First-principles data

compound; space group; case; measured; method; electron affinity [eV]
(100)-oriented tetragonal strontium nickel tungstate surface; I4/m; outermost layer O, subsurface O, from the bulk band edges; -; r2SCAN+U; 2.98
(210)-oriented rock salt lead monoselenide surface; -; outermost layer PbSe, subsurface PbSe, from the bulk band edges; PbSe (Fm-3m): electron affinity 4.2 eV; hybrid DFT (HSE06); 3.85
(101)-oriented tetragonal CrTaF6 surface; I4/mmm; outermost layer Cr, subsurface 2 F, from the bulk band edges; -; DFT (r2SCAN); 3.63
(0001)-oriented trigonal Ba5Nb4O15 surface; P-3m1; outermost layer Ba, subsurface 3 O, from the bulk band edges; -; DFT (r2SCAN); 1.97